niobium carbide (Nb₅C₂) [#15]
functional: r2SCAN
G: 76 GPa
Young modulus: 206 GPa

Sc-Hf compound ScHf [#187]
functional: PBEsol
G: 50 GPa
Young modulus: 126 GPa

palladium selenide (Pd₅Se₄) [#87]
functional: r2SCAN
G: 15 GPa
Young modulus: 43 GPa

CuHg₂BS₄ [#82]
functional: r²SCAN+rVV10
G: 29 GPa
Young modulus: 78 GPa

TiMo2 [I4/mmm]
functional: r2SCAN
G: 88 GPa
Young modulus: 230 GPa

rubidium calcium fluoride (Rb₃Ca₂F₇) [#136]
functional: r2SCAN
G: 18 GPa
Young modulus: 47 GPa

tantalum niobium carbide (TaNb₂C₃) [#12]
functional: PBEsol
G: 222 GPa
Young modulus: 544 GPa

Y-Co-Al compound Y₂Co₂Al [#71]
functional: PBEsol
G: 35 GPa
Young modulus: 93 GPa